* Hg₄STe₃ (P-43m), +0.75% (001) biaxial strain: r²SCAN calculated band gap 0.0 eV